Simulation summary

According to r²SCAN+rVV10, C13H9CdN5S5 (space group P-1, no. 2) has a principal component of the electric field gradient at the cadmium site of 3.08 ×10²¹ V/m² and a cadmium electric field gradient (EFG) asymmetry parameter of 0.52. At the DFT-r2SCAN level, YGa2Bi (space group P4/mmm, no. 123) shows a principal component of the electric field gradient at the bismuth site of 31.3 ×10²¹ V/m², a bismuth electric field gradient (EFG) asymmetry parameter of 0.00, a modulus of the bismuth nuclear quadrupole coupling e²Qq/h of 319 MHz and a highest-frequency Bi NQR line of 53.2 MHz. According to DFT-r2SCAN, Ag8SiS6 (space group Pna21, no. 33) has a principal component of the electric field gradient at the silicon site of 0.59 ×10²¹ V/m² and a silicon electric field gradient (EFG) asymmetry parameter of 0.53. At the r²SCAN+U level, FrCrVF6 (space group Imma) shows a principal component of the electric field gradient at the vanadium site of -2.75 ×10²¹ V/m², a vanadium electric field gradient (EFG) asymmetry parameter of 0.57, a modulus of the vanadium nuclear quadrupole coupling e²Qq/h of 3.45 MHz and a highest-frequency V NQR line of 0.715 MHz.